DFT results

clean Ge(001)-2×1, strained by −3.0% in its plane, neutral Si atom on Ge's site, 1.20 nm² cell by rev-vdW-DF2//r²SCAN+rVV10 (remark: r2SCAN+rVV10 missed its lab check) → E_seg, 9th → 6th layer (negative if favorable) -0.01 eV
hydrogen-passivated silicon (001) 2×1 surface at −1.5% strain parallel to the surface, neutral C atom on Si's site, 2.29 nm² cell by RPBE//r²SCAN+rVV10 (remark: r2SCAN+rVV10 missed its lab check) → E_seg, 9th → 6th layer (negative if favorable) -0.03 eV
Si(001)-(2×1):H, neutral Sn atom on Si's site, 2.36 nm² cell by RPBE//r²SCAN+rVV10 (remark: r2SCAN+rVV10 missed its lab check) → segregation energy from the ninth atomic layer to the sixth atomic layer (negative if favourable) -0.03 eV
clean (001) surface of silicon with 2×1 periodicity, neutral As atom on Si's site, 2.36 nm² cell by rev-vdW-DF2//r²SCAN+rVV10 (remark: r2SCAN+rVV10 missed its lab check) → E_seg, 9th → 6th layer (negative if favorable) -0.11 eV